gaseous Sc(iPr)Cl2⁺, doublet, rearranged, cation of: dichloro(isopropyl)scandium | ωB97X-D3(BJ) | stockholder (Hirshfeld) charge on Sc: 0.70 e | q_Hirshfeld per Cl atom: -0.15 e | Hirshfeld atomic spin population of scandium: 0.14 | minimum stockholder (Hirshfeld) spin population at an individual Cl atom: 0.01 | maximum Hirshfeld spin population on a single Cl atom: 0.02